Within LAK on r2SCAN geometries, an O atom (neighbours Ga at 1.85 Å (which has 4 O), Zn at 2.07 Å (4 O), In at 2.12 Å (4 O), Zn at 2.38 Å (5 O); 2.14 Å from the defect) at an O vacancy (charge +1; the missing O was bonded to 2 In, 1 Ga and 1 Zn; nearest metals In at 2.1 Å, In at 2.2 Å, Ga at 2.4 Å, Zn at 2.5 Å and In at 3.2 Å) in amorphous InGaZnO4 (a-InGaZnO4) (remark: a learned potential made the glass; this form is never the stable one in HSE06) is found to have an integrated s spin density within the atom's PAW sphere of 0.007 electrons and a p component of the local spin magnetization in the PAW sphere of 0.068 electrons.